At the vdW-DF-cx level, orthorhombic ClSeY in Pmmn shows a V/N of 28.3 Å3/atom.